DFT results

tetragonal Al5Pt4Mn in #123; PBEsol; mean atomic volume: 13.9 Å³ per atom
hexagonal LaCmBr3Cl3 in #174, uniaxial strain ∥ [11-20]: +3%; PBEsol; mean atomic volume: 27.3 Å³ per atom
CH4Sb2Te in P21212, at 0.5 GPa; HSE06+D3; mean atomic volume: 25.2 Å³ per atom
monoclinic CdClI in #12; PBEsol+D3(BJ); mean atomic volume: 27.9 Å³ per atom
tetragonal Sr2Sc2O5 in #123; r2SCAN; mean atomic volume: 14.5 Å³ per atom
tetragonal Lu4ScIn5 in #123; r2SCAN; mean atomic volume: 24.2 Å³ per atom
cubic Ne in #229, at p = 1.5 GPa; rVV10 (remark: doubtful: two programs disagree under rVV10); mean atomic volume: 15.2 Å³ per atom
rhombohedral In4Al3Sb7 in #160, +3% biaxial strain parallel to (0001); HSE06; mean atomic volume: 34.0 Å³ per atom